Q: What does r²SCAN+rVV10 give for RbHoSnBr$_{6}$ (P312)?
A: The distance to the next valence band is 1.09 eV.

Task: estimate the r²SCAN+rVV10 result for Na$_{3}$NpGe$_{2}$Te$_{6}$ (C2/m).
Answer: magnetisation 0.088 T and spin polarisation at Fermi level -26 %

Q: What does r2SCAN meta-GGA give for AgTiS$_{2}$ (P6$_{3}$/mmc)?
A: The interband ε2 (3 eV) is 3.8 and the interband ε2 (5 eV) is 7.1.

Q: What does r²SCAN shifted to the HSE06 gap give for NaLa$_{3}$GeS$_{7}$ (P6$_{3}$)?
A: The refractive index at long wavelengths is 2.47, the electronic permittivity is 6.09, the refractive index at 589 nm is 2.61, the birefringence at long wavelengths is 0.016, the birefringence at 589 nm is 0.019 and the Abbe number is 13.

Q: What does r2SCAN meta-GGA give for Pt$_{2}$AuZn$_{6}$ (Immm)?
A: The colour CIELAB (L*) is 89, the colour CIELAB (a*) is -1, the colour CIELAB (b*) is 7 and the colour CIELAB (C*) is 7.

Q: What does r²SCAN+rVV10 give for C10H8HgI2N2S2 (C2/c)?
A: The quadrupole coupling size (S) is 41.7 MHz, the highest NQR line (S) is 22.9 MHz, the field gradient Vzz (I) is 62.0 ×10²¹ V/m², the field gradient's asymmetry (I) is 0.03, the quadrupole coupling size (I) is 1032 MHz and the highest NQR line (I) is 309 MHz.

Task: estimate the r²SCAN+rVV10 shifted to the HSE06 gap result for Cs$_{2}$PbZnCl$_{6}$ (Fm$\bar{3}$m).
Answer: onset of direct absorption at 10 per μm 4.38 eV, direct absorption at 589 nm 0.00 per μm and efficiency of an ideal solar cell 0.5 μm thick by direct absorption 0.0 %

Task: estimate the r2SCAN meta-GGA result for La$_{2}$MnAgC (P4/mmm).
Answer: colour CIELAB (L*) 74, colour CIELAB (a*) -4, colour CIELAB (b*) 6 and colour CIELAB (C*) 7